Simulation summary

Q: What does transition-state theory on optB88-vdW//r2SCAN+rVV10 give for the reaction [C6H6N]* + Si(OH)(OtBu)3 → OH* + [C6H6N]Si(OtBu)3* (Si(OH)(OtBu)3 = tris(tert-butoxy)(hydroxy)silane) at a full inhibitor layer of aniline (bound by aniline → C6H6N* + ½ H2; 1.9 per nm²) on bare Ru(0001) surface (1.57 nm² cell, gas at 10 Pa) (remark: not checked against measurements; an unconfirmed saddle; the product can fall back, so it assumes a further step that takes 1 s; with estimated vibrations)?
A: The log10 of the net rate per site in s⁻¹ at 150 °C, ignoring competing reactions is -9.9, the log10 of the net rate per site in s⁻¹ at 250 °C, ignoring competing reactions is -8.4 and the log10 of the net rate per site in s⁻¹ at 350 °C, ignoring competing reactions is -9.3.

Task: estimate the transition-state theory on optB88-vdW//r2SCAN+rVV10 result for the reaction ZrCp(NMe2)3 → C11H22N3Zr* + H* (by C-H scission; ZrCp(NMe2)3 = (cyclopentadienyl)tris(dimethylamido)zirconium) at a full inhibitor layer of (dimethylamino)trimethylsilane (bound by SiMe3(NMe2) → SiC5H14N* + ½ H2; 2.0 per nm²) on bare W(110) (1.48 nm² cell, gas at 10 Pa) (remark: not checked against measurements; a product has no bond to the surface, and might desorb; assumes that the H is carried off; with estimated vibrations).
Answer: log10 of the net rate per site in s⁻¹ at 150 °C, ignoring competing reactions -14.2, log10 of the net rate per site in s⁻¹ at 250 °C, ignoring competing reactions -12.9 and log10 of the net rate per site in s⁻¹ at 350 °C, ignoring competing reactions -11.9

Q: What does transition-state theory on r2SCAN+rVV10 give for the reaction CH3O3S* → CH3O2S* + O* at a full inhibitor layer of methanesulfonic acid (bound by MeSO3H → CH3SO3* + ½ H2; 5.6 per nm²) on TiN(100) (clean surface) (1.78 nm² cell) (remark: this method missed its lab check on layers' densities and losses; faster ways of decomposing weren't searched; the product can fall back, so it assumes a further step that takes 1 s; the products may lie far above their lowest places; with estimated vibrations)?
A: The log10 of the net rate per site in s⁻¹ at 150 °C, ignoring competing reactions is -19.4, the log10 of the net rate per site in s⁻¹ at 250 °C, ignoring competing reactions is -15.6, the log10 of the net rate per site in s⁻¹ at 350 °C, ignoring competing reactions is -13.1 and the log10 of the net rate per site in s⁻¹ at 450 °C, ignoring competing reactions is -11.2.

Task: estimate the transition-state theory on HSE06-D3(BJ)//r2SCAN+rVV10 result for the reaction Hf(NMe2)4 → HfC8H24N4(H)* (in which the surface's O-H bond parts, with what it took from the surface in brackets; Hf(NMe2)4 = tetrakis(dimethylamido)hafnium) at a full inhibitor layer of butyl(dimethylamino)dimethylsilane (bound by SiMe2(nBu)(NMe2) + H* → SiC6H15* + C2H7N; 2.5 per nm²) on amorphous HfO₂ with 6.7 OH/nm² (1.19 nm² cell, gas at 10 Pa) (remark: not checked against measurements; a product has no bond to the surface, and might desorb; one patch of a glass that a learned potential made; the product can fall back, so it assumes a further step that takes 1 s; with estimated vibrations).
Answer: log10 of the net rate per site in s⁻¹ at 150 °C, ignoring competing reactions -22.5, log10 of the net rate per site in s⁻¹ at 250 °C, ignoring competing reactions -22.2 and log10 of the net rate per site in s⁻¹ at 350 °C, ignoring competing reactions -22.0

Task: estimate the transition-state theory on optB88-vdW//r2SCAN+rVV10 result for the reaction O-[C3H9Si]* + ZrCp(NMe2)3 → O-Zr(C5H5)(NMe2)2* + [C3H9Si]NMe2 (ZrCp(NMe2)3 = (cyclopentadienyl)tris(dimethylamido)zirconium) at a full inhibitor layer of (dimethylamino)trimethylsilane (bound by SiMe3(NMe2) + H* → SiC3H9* + C2H7N; 2.8 per nm²), less one molecule per cell, on amorphous SiO₂ with 4.1 OH/nm² (1.45 nm² cell, gas at 10 Pa) (remark: not checked against measurements; a higher saddle may lie on the way; a spectator ligand has slipped on or left its metal; from a constrained structure, not a true saddle; one patch of a glass that a learned potential made; the slab has a lower form; with estimated vibrations).
Answer: log10 of the net rate per site in s⁻¹ at 150 °C, ignoring competing reactions -26.0, log10 of the net rate per site in s⁻¹ at 250 °C, ignoring competing reactions -21.7 and log10 of the net rate per site in s⁻¹ at 350 °C, ignoring competing reactions -18.8

Task: estimate the transition-state theory on r2SCAN+rVV10 result for the reaction [C8H17O3P]H* + Ru(EtCp)2 → [C8H17O3P]Ru(EtCp)* + EtCpH (Ru(EtCp)2 = bis(ethylcyclopentadienyl)ruthenium) at a full inhibitor layer of octylphosphonic acid (bound by OctPO3H2 → PC8H18O3* + ½ H2; 5.4 per nm²) on bare Cu(111) surface (1.48 nm² cell, gas at 10 Pa) (remark: not checked against measurements; from a constrained structure, not a true saddle; the final products' energy is unknown; with estimated vibrations).
Answer: log10 of the net rate per site in s⁻¹ at 150 °C, ignoring competing reactions -131.3, log10 of the net rate per site in s⁻¹ at 250 °C, ignoring competing reactions -106.4 and log10 of the net rate per site in s⁻¹ at 350 °C, ignoring competing reactions -89.3